Computed values

According to PET-OMAD-S (machine-learned potential), TiNbGe4 (F222) has an incompressibility of 131 GPa.